We ran r²SCAN on manganese at the Σ3 (111) coherent twin boundary with a [1-10] tilt axis in fcc rhodium (areal solute density 1.33 atoms/nm²) (remark: this method missed its lab check) and found that its E_seg at the most stable site (reference: most stable site in bulk Rh, negative = bound) is -0.07 eV.
We ran scalar-relativistic r2SCAN on a free pair of neutral phosphorus and germanium atoms (lowest-energy electronic state found) and found that its highest occupied molecular orbital energy at a separation of 0.2 Å is -4.60 eV, its highest occupied molecular orbital energy at a separation of 0.25 Å is -3.63 eV, its highest occupied molecular orbital energy at a separation of 0.3 Å is -3.13 eV, its highest occupied molecular orbital energy at a separation of 0.35 Å is -3.27 eV, its highest occupied molecular orbital energy at a separation of 0.4 Å is -3.53 eV and its highest occupied molecular orbital energy at a separation of 0.45 Å is -2.83 eV.